With HSE06, we obtain for Ga$_{5}$As$_{3}$Sb$_{2}$ [R3m] (remark: doubtful: it includes the strain energy of another functional's geometry) an E$_{f}$ of -0.3 eV/atom.
Calculations on Zr$_{5}$TiO$_{6}$ [P$\bar{6}$] with rSCAN (remark: doubtful: it includes the strain energy of another functional's geometry) yield an E$_{f}$ of -2.9 eV/atom.
Calculations on Ni2AuGa [Fm-3m] with GAM yield an E$_{f}$ of -0.3 eV/atom.
With PBEsol, we obtain for Li$_{2}$Sr$_{2}$PAs [P$\bar{6}$m2] an E$_{f}$ of -1.0 eV/atom.
With r²SCAN+SOC, we obtain for YGaAl$_{2}$N$_{4}$ [Pmm2] an E$_{f}$ of -1.2 eV/atom.
Calculations on MgZn$_{2}$Sn$_{2}$Se$_{5}$ [R3m] with HSE06 yield an E$_{f}$ of -0.6 eV/atom.
With PET-OMat-S (machine-learned potential), we obtain for Cu$_{2}$Au$_{2}$Ag [C2/c] an E$_{f}$ of 0.0 eV/atom.
Calculations on CaMgSe2 [R-3m] with r²SCAN yield an E$_{f}$ of -1.9 eV/atom.
Calculations on HfZrSnS$_{6}$ [R3] with r²SCAN (remark: doubtful: it includes the strain energy of another functional's geometry) yield an E$_{f}$ of -1.3 eV/atom.
Calculations on WMo2Re [P4/mmm] with HSE06 (remark: doubtful: it includes the strain energy of another functional's geometry) yield an E$_{f}$ of 0.0 eV/atom.
Calculations on Tl2Ga2S2TeSe [Pm] with PET-MAD-S 1.6 (machine-learned potential) yield an E$_{f}$ of -0.4 eV/atom.
Calculations on Ba2ScAgO4 [P4/mmm] with PBEsol yield an E$_{f}$ of -2.6 eV/atom.
With LDA, we obtain for Cu$_{2}$Si [Cmcm] an E$_{f}$ of 0.0 eV/atom.
Calculations on Pb$_{3}$SnO$_{6}$ [R$\bar{3}$] with PBEsol yield an E$_{f}$ of -1.2 eV/atom.
With r²SCAN, we obtain for scandium orthoniobate [I4$_{1}$/a] an E$_{f}$ of -3.3 eV/atom.
Calculations on PbCd$_{4}$Se$_{5}$ [Imm2] with SCAN (remark: doubtful: it includes the strain energy of another functional's geometry) yield an E$_{f}$ of -0.6 eV/atom.